Calculated properties

HgPb4SnTe6 (P-3m1, no. 164) was studied in LDA (remark: doubtful: the gap is so narrow that the bands may be inverted), where its hole effective mass (harmonic mean over directions) equals 0.261 m_0.

Within PBEsol, SiSn (P63mc) is found to have a length of lattice vector a of 4.225 Å, a c lattice constant of 6.962 Å, a ρ of 4.529 g/cc, an average nearest-neighbor distance ⟨dNN⟩ of 2.592 Å, a minimum first-shell coordination distance d_min of Sn of 2.592 Å and a maximum first-shell Sn–neighbour separation r_max of 2.606 Å.

GaAl5N6 (R3) was studied in GW (G0W0 from PBE), where its calculated smallest direct gap equals 5.141 eV.

Within MACE-MPA-0 (machine-learned potential), VNbCN (R3m) (-2.4% biaxial strain in the (0001) plane, other dimensions held) is found to have an E(ε) − E(0) of 22.35 meV per atom and a mean in-plane stress σ∥ (positive = tensile) of -15.83 GPa.